## Zr2Co2Al (space group P4/mbm, No. 127), neutral O at an interstitial site (O(i)), supercell of 30 atoms
DFT (PBEsol) results
N(E) within ~0.4 eV of E_F: 0.838 states/eV per atom

## Zr2Pd2Ag2InAl (space group P-4m2), neutral In vacancy, 32-atom cell
DFT (PBEsol) results
N(E) within ~0.4 eV of E_F: 0.498 states/eV per atom